Calculated properties

Calculations on a Zn atom (bonded to 4 O at 1.97 to 2.04 Å) in amorphous InZnO_x (In/Zn = 5/1) (melt-quench model no. 3, without defects) with LAK on r²SCAN geometries (remark: such values missed their lab check; a learned potential made the glass) yield a quadrupole coupling C_Q of ⁶⁷Zn of 16.8 MHz.
Calculations on Ca on Ga's site with added H near the interface of Al2O3 on GaN(0001) (3.3 Å into the GaN from interface 1, the Ga face, (0001), of GaN against Al2O3) with HISS (remark: one site in one model; its depth differs with its charge; not checked against measurements) yield a passivation reaction energy (negative if exothermic) exchanging atoms with H2 molecules (Fermi level at mid-gap of GaN) of -0.90 eV.
With RPBE//r²SCAN+rVV10, we obtain for the reaction O-H* + (O)2Zr(NMe2)2* → (O)3Zr(NMe2)* + HNMe2 (later ligand exchange; following O-H* + Zr(NMe2)4 → O-Zr(NMe2)3* + HNMe2 and then O-H* + O-Zr(NMe2)3* → (O)2Zr(NMe2)2* + HNMe2; the grafted Zr is bonded to three O of the surface) on hydroxylated monoclinic HfO2(001), with 7.6 bridging OH per nm² (1.06 nm² cell) (remark: not checked against measurements; may be largely strain) a reaction energy (to the separated products) of -0.92 eV, a reaction energy (to the adsorbed products, before desorption) of -1.13 eV and a desorption energy of the gaseous product of 0.22 eV.
Calculations on CH$_3$NCH$_2$ adsorbed on the Co/Si termination of CoSi$_2$(110) with detailed balance with unit sticking on rev-vdW-DF2 (remark: this method missed its lab check on binding energies) yield a log10 of the desorption rate constant in s⁻¹ (200 °C) of -1.8, a log10 of the desorption rate constant in s⁻¹ (300 °C) of 1.5 and a log10 of the desorption rate constant in s⁻¹ (400 °C) of 3.9.
With HSE06 on r²SCAN geometries, we obtain for ZnSe (F-43m) with a substitutional chlorine concentration of 1.4×10²¹ cm⁻³ (6.25% of the selenium sublattice) (periodic dopants in the neutral charge state, lattice vectors of the r2SCAN-relaxed undoped host, spin-orbit effects omitted) (remark: not checked against measurements; the sampled k-points may miss some valleys) a Fermi level above the conduction band edge (undoped host with as many electrons in jellium) of 1.482 eV.
Calculations on the reaction Zn-O + HF → Zn-F + H-O of one molecule with one Zn-O bond in amorphous phase of Zn$_2$SiO$_4$ (one typical site with d(Zn–O) = 2.05 Å, CN(attacked Zn) = 4 O, CN(leaving O) = 1 Si + 2 Zn, angles at O = 104° and 116° to this bond) with PBE0-D3(BJ) on r²SCAN+rVV10 geometries (remark: a learned potential made the glass) yield a computed gap of the cell at Γ (before the molecule comes) of 4.84 eV, a computed gap of the cell at Γ (with the molecule beside it, before it reacts) of 4.83 eV, a computed gap of the cell at Γ (at the transition state) of 4.83 eV and a computed gap of the cell at Γ (in the product) of 4.79 eV.
Calculations on interstitial H in amorphous In-Ge oxide (In:Ge = 5:1) (mean over sites) with DD-PBE0 (remark: a learned potential made the glass; not checked against measurements; leaves out levels buried in the valence band, so may be too shallow; some of its traps are shallow in r2SCAN, and may ionise in a larger cell) yield a filled Kohn-Sham defect level relative to the conduction band minimum (charge -1, as a hydroxyl beside two trapped electrons) of -1.71 eV.
Calculations on an In atom (bonded to 6 O at 1.99 to 2.46 Å; 3.6 Å from the defect's centre; 6.6 Å into the amorphous In3GaZn2O8 from the other interface) at an O vacancy (charge +2; 6.8 Å into the amorphous In3GaZn2O8 from the interface) in a stack of all-amorphous Al$_2$O$_3$-on-In$_3$GaZn$_2$O$_8$ stack with PBEsol ΔSCF on HSE06 geometries (remark: atoms' shifts narrowly missed their lab check; one small model of the interface; includes a wider rearrangement of the stack; an unsure alignment) yield a core-level In 3d binding-energy shift (relative to the same atom without the defect) of 0.13 eV, an initial-state part of the In 3d shift (relative to the same atom without the defect) of 0.14 eV and a final-state (screening) part of the In 3d shift (relative to the same atom without the defect) of -0.01 eV.
With HSE06 (partly with r²SCAN force constants) + T-matrix and Boltzmann transport, we obtain for substitutional Ca in diamond (carbon) (charge state 0, 1×10²⁰ defects per cm³) (remark: the same calculation in r2SCAN missed its lab check; rough, as its electronic state depends on the k-points) a lattice thermal conductivity at 300 K (with only the defect's mass change) of 910 W/(m K) and a lattice thermal conductivity at 300 K (with only the defect's force-constant change) of 670 W/(m K).
Calculations on the ligand transfer Cl* + HI → I* + HCl, which hands I to a top La atom (originally bonded to 8 Cl) on LaCl3(10-10) (1.96 nm² cell) with r²SCAN+rVV10 (remark: the saddle covers only part of the step; the saddle may be that of another motion) yield a Bader charge of the reacting Cl atom at the transition state of -0.55 e, a Bader charge of the reacting H atom at the transition state of 0.28 e and a Bader charge of the reacting I atom at the transition state of -0.38 e.
With LAK with a full core hole on r²SCAN geometries, we obtain for an O atom (of a hydroxyl; neighbours Zn at 2.00 Å (which has 4 O), In at 2.18 Å (6 O), In at 2.26 Å (6 O); H at 1.011 Å; 1.01 Å from the defect) at interstitial H (charge +1; as a hydroxyl; nearest metals Zn at 2.3 Å, In at 2.6 Å, In at 2.7 Å, In at 2.8 Å and In at 2.8 Å) in amorphous In-Zn oxide (In:Zn = 2:1) (1 eV broadening, energy scale calibrated to ZnO's measured peak) (remark: such values missed their lab check; a learned potential made the glass) an onset of the O K-edge absorption (where the cross-section reaches 0.25 Mb) of 533.65 eV, a centroid of the O K-edge absorption (over 528 to 548 eV) of 539.64 eV, a peak energy of the O K-edge absorption (1st of 2 peaks) of 536.1 eV and a peak energy of the O K-edge absorption (2nd of 2 peaks) of 540.0 eV.
Calculations on the third transition state for Mo–O bond cleavage in MoO$_2$(OH)-OMoO$_2$OH (MoO$_3$ cluster model) by H$_3$PO$_4$ in water (2 further explicit waters, etchant at 1 mol/L, a path on which the metal first binds the new group; at this point: Mo-O breaks) with B3LYP-D4/C-PCM yield a Mo-O distance (bond to the leaving group) of 3.290 Å and a magnitude of the imaginary frequency of 98 cm-1.
Calculations on polar orthorhombic (Pca21) HfO2 with La on 6.25% of the cation sites and W on 3.12% of the cation sites (stress-free, one quasi-random Hf29La2WO64 cell) with r²SCAN yield a mean static permittivity (at fixed strain) of 24.2, a static permittivity along the long axis a (at fixed strain) of 20.8, a static permittivity along b (at fixed strain) of 27.0 and a static permittivity along the polar axis c (at fixed strain) of 24.7.
Calculations on a loss peak (mostly the O-H stretch of weakly hydrogen-bonded OH bonded to Si) in the infrared difference spectrum (after less before, reacting groups only, field normal to the surface, 20 cm-1 line width) of the step Si-O-H* + HfCl4 → Si-O-HfCl3* + HCl (earlier: SiCl4 binds at O-H and loses Cl as HCl, then H2O replaces the grafted group's Cl with OH, releasing HCl (three times)) on OH-terminated α-cristobalite SiO$_2$(101) with 4.9 single Si-OH groups per nm² (cell area 1.6 nm²) with r²SCAN+rVV10 (remark: not checked against measurements; the product may have lower forms) yield an infrared intensity lost (per cell, as that of one line of the same height) of 3.3 km/mol.
With r²SCAN on r²SCAN+rVV10 geometries, we obtain for a surface N atom (bonded to 3 Ta, and to Si of the adsorbate; 0.1 Å above the adsorbate-free surface's top heavy atom) beside the adsorbed product of the step N-H* + SiMe3(NMe2) → N-SiMe3* + HNMe2 on θ-TaN(0001), with a full layer of NH in the places of the next N (at a coverage of 1.12/nm²) (remark: an idealized termination; the program warned about the relaxation's electronic state; the product may have lower forms) a Bader charge of N (ground state) of -1.82 e and a Bader charge of N (with the core hole, counting its charge) of -1.49 e.
Calculations on the band of the Mo-Cl stretch of Cl bonded to Mo and Ru (one mode per cell) at the reacting site before the step MoCl3* → MoCl2* + Cl* (earlier: MoCl5 dissociates at its bond to Cl, then the fragment gives Cl to the face) on bare Ru(0001) (1.0 nm² cell) with r²SCAN+rVV10 (remark: such values missed their lab check in r2SCAN+rVV10; other bonds also changed, which the equation doesn't show) yield a harmonic wavenumber of 327 cm-1.